{"formula": "Pd2GaSe", "sg": "P21/m, No. 11", "case": "NSP calculation", "xc": "r2SCAN", "volume [Å³/atom]": 17.3}